DFT results

According to PET-OMat-S (machine-learned potential), Heusler Pd$_{2}$SnTi (Fm$\bar{3}$m) has an average volume per atom of 16.9 Å³ per atom. According to evGW@r2SCAN, Cs2Rb2AuIBr2 (Cmmm) has a theoretical E$_{gap}$ of 6.25 eV. At the PBEsol level, ordered GaP$_{0.4}$As$_{0.4}$Sb$_{0.2}$ (Imm2) shows a hole conductivity effective mass (directional harmonic mean) of 0.102 m₀, an isotropic shear modulus μ (Hill approximation) of 42.98 GPa, a Young's modulus (Voigt–Reuss–Hill average) of 107.3 GPa, a ν$_{VRH}$ of 0.248 and an empirical Vickers hardness estimate of 6.490 GPa. According to PET-OMAD-S (machine-learned potential), Si5C3Ge2 (I-4m2) (-1.6% biaxial strain in the (001) plane) has an average volume per atom of 13.7 Å³ per atom.